DFT results

| Compound | System | Functional | Remark | Result |
|---|---|---|---|---|
| Si(111), with one H on each top Si atom | band of the Si-H stretch of SiH bonded to three Si (5 modes per cell) at the reacting site before the step Si-H* + Hf(NEtMe)4 → Si-Hf(NEtMe)3* + HNEtMe, 1.2 nm² cell | rev-vdW-DF2 | - | harmonic wavenumber (intensity-weighted mean) 2074 cm-1 |
| amorphous SiO$_2$ surface with 4.1 OH groups per nm² | band of the Hf-Cl stretch of Cl bonded to Hf (mixed with the torsion of OH bonded to Si; one mode per cell) at the reacting site before the step O-H* + O-HfCl3* → (O)2HfCl2* + HCl (earlier: HfCl4 binds at O-H and loses Cl as HCl), simulation cell of 1.5 nm² | DFT-PBEsol | such values missed their lab check in r2SCAN+rVV10; one small patch, and a learned potential made the glass; less sure, as it couples to atoms that were held | harmonic wavenumber 392 cm-1 |